Calculated properties

r2SCAN gives CaMg<sub>2</sub>Zn<sub>10</sub> (#69) a permittivity at 633 nm (ε1) of -26 and a permittivity at 633 nm (ε2) of 26.
r2SCAN gives CdBO<sub>2</sub>(OH) (#14) a field gradient Vzz (B) of 2.68 ×10²¹ V/m², a field gradient's asymmetry (B) of 0.26, a quadrupole coupling size (B) of 2.63 MHz and a highest NQR line (B) of 1.33 MHz.
HSE06 gives Rb<sub>2</sub>TcClF<sub>5</sub> (#107) a calculated band gap of 4.23 eV.
r²SCAN+rVV10 predicts that Cs<sub>2</sub>PbPuSe<sub>4</sub> (#10) has a formation energy of -1.38 eV per atom.
r2SCAN predicts that Ta2NiPt (P4mm) has a resistivity times mean free path along worst axis of 20.6 ×10⁻¹⁶ Ω m².
r2SCAN predicts that Zn<sub>2</sub>GeSiN<sub>4</sub> (#4) has a bulk over shear modulus of 1.74, a longitudinal sound speed of 7.98 km/s, a transverse sound speed of 4.55 km/s, a mean sound speed of 5.06 km/s, a Debye temperature of 681 K and a minimum lattice thermal conductivity of 1.9 W/(m K).
r²SCAN+rVV10 gives C<sub>24</sub>H<sub>26</sub>Cl<sub>2</sub>N<sub>4</sub>O<sub>12</sub> (#13) a formation energy of -0.47 eV per atom.
r²SCAN+rVV10 gives Pr<sub>2</sub>Ni<sub>2</sub>I (#63) a volume of 24.9 Å³ per atom.
r²SCAN shifted to the HSE06 gap + SOC predicts that CeUO<sub>5</sub> (#15) has a refractive index at long wavelengths of 2.20, an electronic permittivity of 4.86, a refractive index at 589 nm of 2.31, a birefringence at long wavelengths of 0.258, a birefringence at 589 nm of 0.289 and a Abbe number of 14.
r2SCAN predicts that Ta<sub>4</sub>WMo<sub>3</sub> (#47) has a reflectance (450 nm) of 49 %, a reflectance (550 nm) of 49 %, a reflectance (633 nm) of 54 % and a reflectance (650 nm) of 55 %.
r2SCAN gives Nb6Mo3Ru (P21/m) a formation energy of -0.17 eV per atom.
r²SCAN+rVV10 predicts that LiAgIn<sub>2</sub>Se<sub>4</sub> (#82) has a shear modulus of 13.6 GPa, a Young's modulus of 36.9 GPa, a Poisson ratio of 0.36, a density of 5.13 g/cm³, a hydrostatic bulk modulus of 43.1 GPa and a universal anisotropy index of 1.1.